Computed values

formula	case	method	remark	defect-induced Al 2p XPS binding energy shift in the initial-state approximation, averaged over the 2 atoms forming the lower-valued of 2 sets located 1.8 Å from the center of the defect [eV]	initial-state Al 2p core-electron binding energy shift (ΔCEBE) induced by the defect on one atom lying 1.8 Å from its centre, the higher in value of 2 classes at that radius [eV]	initial-state Al 2p binding energy shift due to the defect, for a single atom 2.4 Å from the defect centre [eV]	initial-state O 1s binding energy shift due to the defect, for a single atom 2.5 Å from the defect centre [eV]	initial-state O 1s binding energy shift due to the defect, for a single atom 2.8 Å from the defect centre [eV]	defect-induced initial-state O 1s binding-energy shift for one atom 2.9 Å from the defect center (lower-valued of 2 site types at that distance) [eV]
amorphous Al$_{2}$O$_{3}$ film on amorphous InGaZnO$_{4}$	O vacancy with added N (charge -1; 1.8 Å into the amorphous Al2O3 from the interface; nearest its centre are N at 0.0 Å, Al at 1.8 Å and Al at 1.8 Å) in a stack	PBEsol on HSE06 geometries	atoms' shifts narrowly missed their lab check; one small model of the interface	-0.98	-0.85	-0.28	-1.05	-0.49	-0.60